Calculated properties

crystal & symmetry & system & method & remark & result & experiment \\
\hline
ZnScAlSe3Te & P1 & - & r²SCAN & - & energy of formation -1.07 eV/atom & - \\
orthorhombic Cd$_3$ZnTe$_3$S & Pmm2 & uniaxial [001] strain of -1% & HSE & - & longest distance from S to its first shell of neighbours 2.566 Å; mean transverse strain 0.389 % & - \\
rhombohedral BaHfTe$_3$ & R-3c & - & HSE & - & density 6.649 g/cm³; mean distance to the nearest neighbour 2.973 Å; lattice constant a 8.052 Å; lattice constant c 18.65 Å; mean distance from the Te site to its 2 nearest neighbours 2.862 Å & - \\
monoclinic Ta$_5$Cr & C2/m & - & HSE & - & bulk modulus 205 GPa & - \\
Mg2Hf3Cu & P4/mmm & - & MS-PBEl & doubtful: it includes the strain energy of another functional's geometry & energy of formation 0.11 eV/atom & - \\
rhombohedral CaNiF$_6$ & R-3 & - & DD-r2SCANH & - & theoretical smallest direct gap 6.764 eV & - \\
tetragonal BaGaSiF & P4/nmm & in the unit cell of BaAlSiF & r²SCAN & - & theoretical band gap 0.00 eV & - \\
trigonal HfAlSi & P3$_2$12 & - & LDA & doubtful: it includes the strain energy of another functional's geometry & energy of formation -0.32 eV/atom & - \\
monoclinic Hf$_2$Zr$_2$S$_5$Te$_3$ & Pm & - & HSE06+D3(BJ) & - & theoretical band gap 0.00 eV & - \\
tetragonal LaB$_2$C$_2$ & P4/mbm & - & GGA-PBEsol & - & density of states within about 0.2 eV of the Fermi level 0.198 states/eV per atom & - \\
tetragonal CaCuSi$_3$ & I4mm & - & HSE & doubtful: it includes the strain energy of another functional's geometry & energy of formation -0.21 eV/atom & - \\
monoclinic ZrTiSe$_4$ & P2/m & - & rVV10 & - & shortest distance from Se to its first shell of neighbours 2.611 Å; longest distance from Se to its first shell of neighbours 2.704 Å & - \\
Cd2Zn3S3Se2 & R3m & - & Stillinger-Weber (force field) & - & shear modulus (Hill average) 33.26 GPa; Young's modulus (Hill average) 86.72 GPa; elastic constant C11 123.4 GPa; elastic constant C12 50.57 GPa; elastic constant C13 47.82 GPa; elastic constant C33 123.2 GPa & - \\
orthorhombic Ti$_4$RhCu & Cmmm & - & WC & - & volume 15.0 Å³/atom & - \\
tetragonal MgZn$_2$O$_3$ & I-4m2 & - & PBEsol+U & - & volume 11.4 Å³/atom & - \\
cubic MgTiAuAg & F-43m & - & PBEsol+DMFT & - & theoretical band gap 0.00 eV & - \\
tetragonal LaPdZnSi$_2$ & I-4m2 & in the unit cell of LaPdZnGe$_2$ & GGA-PBEsol & - & density of states within about 0.2 eV of the Fermi level 0.255 states/eV per atom & - \\
BaCuAl2 & R-3m & on the lattice of BaPtAl2 & AM05 & - & density of states within about 0.2 eV of the Fermi level 0.799 states/eV per atom; mean Fermi velocity 3.959 10⁵ m/s & - \\
MgZnO2 & R3m & +2% biaxial strain in the (0001) plane, other dimensions held & rigid-ion Morse (force field) & - & energy relative to the unstrained cell 8.831 meV/atom; mean in-plane stress, positive in tension 5.690 GPa & - \\
orthorhombic As$_2$Se$_3$ (arsenic triselenide) & Pnma & in the unit cell of As$_2$S$_3$ & MN15 & - & theoretical band gap 2.05 eV & unstrained As2Se3 (phase not stated): optical gap 1.78 eV (single crystal, 298 K, photon energy where absorption coefficient is 100 cm-1) \\
rhombohedral Cd$_3$Mg$_2$S$_4$Se & R3m & - & r²SCAN & - & energy of formation -1.14 eV/atom & - \\
rhombohedral MgCd$_2$Zn$_2$O$_5$ & R3m & - & HISS & without LO-TO splitting & top optical phonon 659 cm-1 & - \\
rhombohedral KNbO3 & R3m & +4.5% shear strain between [11-20] and [1-100] & r²SCAN & - & static permittivity 52.9 & unstrained KNbO3 (perovskite, Amm2): static permittivity 700 (298 K) \\
hexagonal K$_4$Na$_2$AsSb & P-6m2 & - & GGA-PBEsol & - & bulk modulus 16 GPa & - \\